formula, system, theory, result
Hf0.75Zr0.25O2 in the antipolar orthorhombic Pbca structure with a non-compensated O vacancy content of 6.25% (per O site), "fully relaxed Hf24Zr8O60 supercell, one special quasi-random structure", r2SCAN+rVV10, effective coordination of Hf atoms 6.6; mean bond length around Hf 2.130 Å; effective coordination of Zr atoms 5.7; mean bond length around Zr 2.138 Å; effective coordination of O atoms 3.4; mean bond length around O 2.130 Å
"(Zn, Hf)-codoped Al0.75Sc0.25N in the rocksalt structure (4.17% and 4.17% of cation sites, respectively)", "fully relaxed Al32Sc12Hf2Zn2N48 supercell, one special quasi-random structure", r2SCAN+rVV10, effective coordination of Hf atoms 5.9; mean bond length around Hf 2.141 Å; effective coordination of N atoms 5.8; mean bond length around N 2.092 Å